Calculated properties

zinc-blende indium monoarsenide
functional: r2SCAN meta-GGA
distance from In to As (the 4 nearest As): 2.65 Å